| compound | symmetry | case | theory | remark | result |
|---|---|---|---|---|---|
| NbSi₂ | P6₂22, No. 180 | vacancy-mediated migration of iridium, on Si's site, paired with a vacancy of Si | r2SCAN | - | Bader charge of Ir (at the transition state) -1.39 e; magnetic moment of Ir (at the transition state) 0 μB; relaxation volume (at the transition state) 4.2 Å³; shortest Ir-Si distance (at the transition state) 2.45 Å; shortest Ir-Nb distance (at the transition state) 2.66 Å |
| clean Ir(111) | - | surface Ir atom (bonded to 9 Ir, and to Hf of the adsorbate; level with the adsorbate-free surface's top heavy atom; one of 2 alike) beside intact adsorbed Hf(NEtMe)4, coverage 0.63 per nm² | r²SCAN on r²SCAN+rVV10 geometries | - | Bader charge of Ir (ground state) -0.30 e; Bader charge of Ir (with the core hole, counting its charge) -0.42 e |
| single interstitial Ir atom in a-ZrO₂ | - | charge +1, mean over cells' lowest sites | r2SCAN | a learned potential made the glass | Bader charge of Ir 0.54 e; net spin moment 0.0 μB |
| Al₂Au | Fm3̄m, No. 225 | vacancy-mediated migration of iridium, on Al's site, paired with a vacancy of Al | r2SCAN | - | Bader charge of Ir (in the lowest state) -1.99 e; magnetic moment of Ir (in the lowest state) 0 μB; relaxation volume (in the lowest state) -5.9 Å³; shortest Ir-Al distance (in the lowest state) 2.58 Å; shortest Ir-Au distance (in the lowest state) 2.97 Å |
| WN | Pm3̄m, No. 221 | iridium hopping between interstitial positions | r2SCAN | - | Bader charge of Ir (in the lowest state) 0.46 e; magnetic moment of Ir (in the lowest state) 0 μB; relaxation volume (in the lowest state) 7.6 Å³; shortest Ir-N distance (in the lowest state) 2.02 Å |
| single interstitial Ir atom in a-LaAlO₃ | - | charge 0, mean over cells' lowest sites | r2SCAN | a learned potential made the glass | Bader charge of Ir -0.17 e; net spin moment 1 μB |
| Al₃Ni₂ | P3̄m1, No. 164 | vacancy-mediated migration of iridium, on Al's site, paired with a vacancy of Al | r2SCAN | - | Bader charge of Ir (at the transition state) -2.35 e; magnetic moment of Ir (at the transition state) 0 μB; relaxation volume (at the transition state) -6.1 Å³; shortest Ir-Al distance (at the transition state) 2.35 Å; shortest Ir-Ni distance (at the transition state) 2.53 Å |
| Os | P63/mmc | Ir on Os's site | r2SCAN | - | Bader charge of Ir -0.33 e; magnetic moment of Ir 0 μB; relaxation volume 0.1 Å³; shortest Ir-Os distance 2.68 Å |